First-principles data

Formula & System & Theory & Remark & IR band intensity per simulation cell (electric field along the surface normal) [km/mol] \\
\hline
α-cristobalite SiO2(101) surface with 4.9 single silanol groups per nm² & band of the bend of OH bonded to Si (mixed with the Si-O stretch of OH bonded to Si; one mode per cell) at the reacting site after the step O-HfBr3* + H2S → O-HfBr2(SH)* + HBr (earlier: HfBr4 binds at O-H and loses Br as HBr), in-plane cell area of 1.6 nm² & PBEsol & not checked against measurements; the product may have lower forms & 35 \\